{"compound": "Rh5CoAl4", "space_group": "P4/mmm", "system": "(110) surface, 4.2 Å film", "method": "vdW-DF", "remark": "doubtful: it includes the strain energy of another functional's geometry", "surface energy γ [J/m²]": 1.82}
{"compound": "Y5SiSe5", "space_group": "C2/m", "system": "(100)-oriented surface, t_film = 6.1 Å", "method": "HSE06", "remark": "doubtful: it includes the strain energy of another functional's geometry", "surface energy γ [J/m²]": 1.28}
{"compound": "Sr2Pt2In", "space_group": "C2/c", "system": "(010) surface, 11.9 Å film", "method": "r2SCAN+SOC", "remark": "doubtful: it includes the strain energy of another functional's geometry", "surface energy γ [J/m²]": 1.02}
{"compound": "indium gallium aluminum arsenide In2Ga2AlAs5", "space_group": "I-4m2", "system": "(100)-oriented surface, t_film = 4.1 Å", "method": "PBEsol", "surface energy γ [J/m²]": 0.54}
{"compound": "magnesium cadmium mercury selenide Mg2CdHgSe4", "space_group": "P3m1", "system": "(11-20)-oriented surface, t_film = 8.6 Å", "method": "PBEsol", "surface energy γ [J/m²]": 0.33}
{"compound": "La2IrPd", "space_group": "P21/m", "system": "(010) surface, 8.7 Å film", "method": "PBEsol", "surface energy γ [J/m²]": 1.19}
{"compound": "Ti-In compound Ti5In", "space_group": "P-62m", "system": "(10-10)-oriented surface, t_film = 17.5 Å", "method": "r2SCAN+SOC", "remark": "doubtful: it includes the strain energy of another functional's geometry", "surface energy γ [J/m²]": 2.23}
{"compound": "barium vanadium ruthenium oxide BaVRuO6", "space_group": "P312", "system": "(11-20)-oriented surface, t_film = 5.1 Å", "method": "HSE12", "remark": "not the ground state; doubtful: it includes the strain energy of another functional's geometry", "surface energy γ [J/m²]": 0.20}